According to HISS, monoclinic HgMoO₄ in C2/c has a calculated smallest direct gap of 4.742 eV. At the DFT-HSE06 level, Ca3Se2Te in P-3m1 (at 3 GPa) shows a calculated smallest direct gap of 3.142 eV.